Simulation summary

monoclinic CoNi4Ir2 (C2/m) by r²SCAN => Co 3d orbital occupancy per atom 7.6, Co 3d-band center vs. EF (occupied states) -2.97 eV, Ni 3d orbital occupancy per atom 8.8, Ni 3d-band center vs. EF (occupied states) -2.24 eV, Ir 5d orbital occupancy per atom 8.0, Ir 5d-band center vs. EF (occupied states) -3.60 eV
Ba2ThO4 (Pbam) by r²SCAN => O 2p orbital occupancy per atom 5.1, normalized first moment of the occupied O 2p projected density of states about the VBM -1.22 eV
monoclinic Ru2O2F3 (C2/c) by r²SCAN => Ru 4d orbital occupancy per atom 6.0, normalized first moment of the occupied Ru 4d projected density of states about the VBM -3.58 eV, O 2p orbital occupancy per atom 4.7, normalized first moment of the occupied O 2p projected density of states about the VBM -5.81 eV, F 2p orbital occupancy per atom 5.5, normalized first moment of the occupied F 2p projected density of states about the VBM -5.68 eV
tetragonal Ca2Pd3Ga4Ge (P-4m2) by r²SCAN => Ge 4s orbital occupancy per atom 1.3, Ge 4s-band center vs. EF (occupied states) -8.71 eV, Ge 4p orbital occupancy per atom 2.9, Ge 4p-band center vs. EF (occupied states) -3.71 eV